BiCu3O4 in Pm-3n by r2SCAN+U → number of electrons in occupied 2p states per O atom 5.1, oxygen 2p band centre (filled states only, Fermi level at zero) -4.46 eV
cubic ErRuGa3 in Pm-3m, #221 by r²SCAN → formation energy -0.64 eV/atom
Sc2HfSb3 in I4/mmm by r2SCAN+rVV10 → number of electrons in occupied 3d states per Sc atom 1.9, scandium 3d band centre (filled states only, Fermi level at zero) -2.61 eV, number of electrons in occupied 5d states per Hf atom 3.0, hafnium 5d band centre (filled states only, Fermi level at zero) -3.18 eV, number of electrons in occupied 5s states per Sb atom 1.6, antimony 5s band centre (filled states only, Fermi level at zero) -10.04 eV
tetragonal Hf2TaAg in P4/mmm, #123 by r²SCAN → ε″ (interband, 3 eV) 9.6, ε″ (interband, 5 eV) 7.5